Computed values

Si: silicon with 1 B, 1 P and 1 H added, and 1 Si removed, in charge state +1, structure c363ad
functional: PBEsol
E − E_initial: -1.00 eV

HfO2: the (−111) surface of monoclinic HfO2 with 3 F, 1 O and 2 H added, structure ee7ed0
functional: PBEsol
E − E_initial: -0.29 eV

GaN defect geometry 605669 (atoms added: 3 Be and 2 H, atoms removed: 3 Ga, net charge: −1)
functional: PBEsol
E − E_initial: -0.13 eV

MoS2: monolayer MoS2 with 1 Mo, 1 O and 2 H added, structure ed7a9e
functional: PBEsol
E − E_initial: -2.08 eV